Calculated properties

r²SCAN+rVV10 predicts that Ru/Cu(100) (single Ru adatom, 0.25 ML O) (remark: this method missed its lab check on metal adatoms; the adatom is metastable, as it's lower once it enters or rearranges the surface; functionals disagree on its spin; the added element's arrangement is assumed) has an adsorption energy from the free atom (negative if bound) of -4.152 eV.
r²SCAN+rVV10 predicts that Cu/Ru(0001) (single Cu adatom, 0.25 ML S) (remark: this method missed its lab check on metal adatoms; the added element's arrangement is assumed) has an adsorption energy from the free atom (negative if bound) of -3.402 eV.